Computed values

Crystal  System  Theory  Remark  Gibbs energy of reaction at 100 °C and 1 bar [kJ/mol]  Gibbs energy of reaction at 200 °C and 1 bar [kJ/mol]  Gibbs energy of reaction at 300 °C and 1 bar [kJ/mol]  Gibbs energy of reaction at 400 °C and 1 bar [kJ/mol]
gas-phase reaction HfCl4 + Si(OSiH3)3 → HfCl3 + SiCl(OSiH3)3  second reactant: a molecular model of an E′ centre, which is a threefold Si with an unpaired electron; surface modeled: silica  ωB97M-V//ωB97X-D3(BJ)  not checked against measurements; strong spin-orbit coupling is left out  -10.4  -10.1  -9.7  -9.3